DFT results

Calculations on Ba2Y2Bi3 (space group R-3m) (scheme: MBD-FI, parts: layers) with HSE06+TS (on r2SCAN+rVV10's structures) yield a HSE06 exfoliation energy E_exf with TS dispersion correction of 76.9 meV/Å^2.